ScTaO4 (I-4m2) by DFT (r2SCAN) -> mass density 6.10 g/cm3, cohesive energy Ec 7.34 eV/atom
LaPdSi (No. 198) by DFT (PBEsol) -> mass density 6.91 g/cm3, total DOS at the Fermi energy 0.56 per eV per atom
MgCdSn2P4 (No. 121) by DFT (r2SCAN) -> mass density 4.11 g/cm3, signed distance to the hull of all other phases (positive above) 20 meV atom⁻¹, cohesive energy Ec 3.13 eV/atom
LiGe (Cmcm) by DFT (r2SCAN) -> mass density 3.88 g/cm3, cohesive energy Ec 2.97 eV/atom, total DOS at the Fermi energy 0.205 per eV per atom; vs observed: LiGe (I41/a): density 3.75 g/cm³
Cu2TeSe (No. 99) by DFT (PBEsol) -> mass density 7.04 g/cm3, total DOS at the Fermi energy 0.61 per eV per atom
Ni2HfTe2 (No. 164) by r²SCAN+rVV10 -> mass density 8.49 g/cm3, signed distance to the hull of all other phases (positive above) 95 meV atom⁻¹, cohesive energy Ec 4.80 eV/atom, total DOS at the Fermi energy 0.18 per eV per atom
Mg2Co5SiB2 (No. 127) by DFT (r2SCAN) -> mass density 6.42 g/cm3, signed distance to the hull of all other phases (positive above) -42 meV atom⁻¹, cohesive energy Ec 4.69 eV/atom, total DOS at the Fermi energy 0.22 per eV per atom
BaPd2Ge (P63/mmc) by DFT (r2SCAN) -> mass density 7.46 g/cm3, signed distance to the hull of all other phases (positive above) 59 meV atom⁻¹, cohesive energy Ec 4.20 eV/atom, total DOS at the Fermi energy 0.55 per eV per atom
Ti2V2AlC2N (No. 194) by DFT (r2SCAN) -> mass density 5.02 g/cm3, cohesive energy Ec 6.34 eV/atom, total DOS at the Fermi energy 0.193 per eV per atom
ε-NiIn (P6/mmm) by r²SCAN+rVV10 -> mass density 8.57 g/cm3, signed distance to the hull of all other phases (positive above) -25 meV atom⁻¹, cohesive energy Ec 4.00 eV/atom, total DOS at the Fermi energy 0.41 per eV per atom
LiHfPd2 (No. 225) by DFT (r2SCAN) -> mass density 10.36 g/cm3, signed distance to the hull of all other phases (positive above) 41 meV atom⁻¹, cohesive energy Ec 4.64 eV/atom, total DOS at the Fermi energy 0.60 per eV per atom
ScIn2Te3 (P-3m1) by DFT (r2SCAN) -> mass density 5.94 g/cm3, signed distance to the hull of all other phases (positive above) 79 meV atom⁻¹, cohesive energy Ec 3.37 eV/atom, total DOS at the Fermi energy 0.34 per eV per atom
Re2CuAl2 (No. 139) by r²SCAN+rVV10 -> mass density 11.91 g/cm3, signed distance to the hull of all other phases (positive above) 24 meV atom⁻¹, cohesive energy Ec 5.80 eV/atom, total DOS at the Fermi energy 0.35 per eV per atom
bromargyrite (AgBr) by DFT (r2SCAN) -> mass density 6.44 g/cm3, signed distance to the hull of all other phases (positive above) -49 meV atom⁻¹; vs observed: density 6.48 g/cm³ (298 K)
Li2AuSb (No. 194) by r²SCAN+rVV10 -> mass density 7.02 g/cm3, signed distance to the hull of all other phases (positive above) 17 meV atom⁻¹, cohesive energy Ec 3.01 eV/atom, total DOS at the Fermi energy 0.06 per eV per atom
Rb2SiTe3 (No. 2) by r²SCAN+rVV10 -> mass density 4.02 g/cm3, cohesive energy Ec 3.12 eV/atom
Bi2Br3Cl3 (No. 162) by r²SCAN+rVV10 -> mass density 4.80 g/cm3, signed distance to the hull of all other phases (positive above) 14 meV atom⁻¹, cohesive energy Ec 2.69 eV/atom
Ba2TeO5 (No. 15) by DFT (r2SCAN) -> mass density 6.27 g/cm3, signed distance to the hull of all other phases (positive above) 38 meV atom⁻¹, cohesive energy Ec 4.83 eV/atom
OsBe2Si (F-43m) by hybrid DFT (HSE06) -> mass density 9.05 g/cm3
SrCu4Se4 (No. 166) by DFT (r2SCAN) -> mass density 5.49 g/cm3, signed distance to the hull of all other phases (positive above) 102 meV atom⁻¹, cohesive energy Ec 3.63 eV/atom, total DOS at the Fermi energy 0.60 per eV per atom
NaMn2SbSe (I4mm) by r²SCAN+rVV10 -> mass density 4.49 g/cm3, signed distance to the hull of all other phases (positive above) 73 meV atom⁻¹, cohesive energy Ec 3.32 eV/atom
Th3Pd2 (No. 148) by DFT (r2SCAN) -> mass density 11.64 g/cm3, signed distance to the hull of all other phases (positive above) 47 meV atom⁻¹, cohesive energy Ec 5.77 eV/atom, total DOS at the Fermi energy 0.95 per eV per atom
In2TeSe2 (I41md) by r²SCAN+rVV10 -> mass density 5.05 g/cm3, signed distance to the hull of all other phases (positive above) 7 meV atom⁻¹, cohesive energy Ec 3.22 eV/atom
HfZrO4 (No. 119) by DFT (r2SCAN) -> mass density 6.51 g/cm3, signed distance to the hull of all other phases (positive above) 41 meV atom⁻¹, cohesive energy Ec 7.63 eV/atom